Calculated properties

Q: What does DFT-r2SCAN give for Cl migration by the interstitial mechanism in BN (hexagonal, charge -1) (remark: this method missed its lab check)?
A: The E_m in the (0 0 1) plane is 0.24 eV.

Q: What does DFT-r2SCAN give for F migration by the interstitial mechanism in ZnSe (F-43m) (zinc-blende, charge -1)?
A: The migration barrier for 3D percolation is 1.29 eV.

Task: estimate the DFT-r2SCAN result for diffusion of interstitial lithium in zinc-blende gallium phosphide (q = +1).
Answer: migration energy E_m for 3D transport 0.65 eV

Q: What does DFT-HSE06 give for diffusion of interstitial iron in β-gallium oxide (C2/m) (q = +2, unpaired electrons: 4)?
A: The [0 1 0] migration barrier is 0.40 eV.